Computed values

Task: estimate the rev-vdW-DF2//r²SCAN+rVV10 result for the ligand transfer O* + PF5 → O-PF4* + F*, which hands F to a top Si atom (originally bonded to 4 O) on amorphous SiO2 with 1.4 free OH per nm² (1.45 nm² cell) (remark: not checked against measurements; one patch of a glass that a learned potential made; the site is in a strained three-membered ring; the surface is metastable, as it has a lower form).
Answer: ΔE_ads before reaction (negative if bound) -0.44 eV